Computed values

A surface O atom (bonded to H and Hf, and to Ta of the adsorbate; donating an H bond to O; 0.3 Å above the adsorbate-free surface's top heavy atom) beside intact adsorbed TaF5 on hydroxylated monoclinic HfO2(-111) surface (2.3 terminal OH/nm², 2.3 bridging OH/nm²) (surface concentration Γ = 0.76 nm⁻²) was studied in PBEsol ΔSCF on r²SCAN+rVV10 geometries (remark: its lab check passed, but had no case like this; partly dissociated, with a bond stretched by over 18%; a bond of the surface opens), where its O 1s binding energy (referenced to the vacuum level of the adsorbate-free surface, calibrated to one measured line) equals 536.64 eV and its EB(O 1s) − EB(substrate O 1s) equals 1.29 eV. Within PBEsol ΔSCF on r²SCAN+rVV10 geometries, a surface O atom (bonded to 3 Zr, and to Hf of the adsorbate; 0.3 Å below the adsorbate-free surface's top heavy atom) beside intact adsorbed HfI4 on bare monoclinic-phase ZrO2 (-111) substrate (surface concentration Γ = 0.75 nm⁻²) (remark: its lab check passed, but had no case like this) is found to have an O 1s binding energy (referenced to the vacuum level of the adsorbate-free surface, calibrated to one measured line) of 535.38 eV and an EB(O 1s) − EB(substrate O 1s) of 0.04 eV.